Computed values

compound	case	method	Co–N(amine) Wiberg bond index	lowest Wiberg bond order from Co to the ligand's alcohol OH	highest Wiberg bond order from Co to the ligand's alcohol OH	smallest WBI between Co and a coordinated water molecule	maximum Co–OH₂ Wiberg bond index
[Co(C2H7NO)2(H2O)2]²⁺(aq)	octahedral, quartet, ligand bound by 2 alcohol OH and 2 amine N, protonated at coordinated alcohol O ×2; ligand, in any protonation state: ethanolamine	ωB97M-V/SMD//B3LYP-D4 with no outer waters	0.22	0.13	0.14	0.14	0.16